Simulation summary

Q: What does HSE06 give for the Sc_Hf–F_O complex in ferroelectric orthorhombic hafnium oxide (charge +1, spin 1/2, on the O site with 3 Hf at a mean 2.10 Å, about C1 symmetry, nucleus: O with 3 Hf at 2.03 to 2.23 Å, 2.56 Å from the atom with the most spin) (remark: a lower, rearranged state exists; the electron may be partly the host's own)?
A: The ¹⁷O principal hyperfine coupling constant (smallest in magnitude) is 1.22 MHz, the principal component of A(¹⁷O) with the second-largest magnitude is 1.54 MHz, the principal component of A(¹⁷O) with the largest absolute value is -49.9 MHz and the core-polarisation term of the isotropic ¹⁷O HFCC is 14.5 MHz.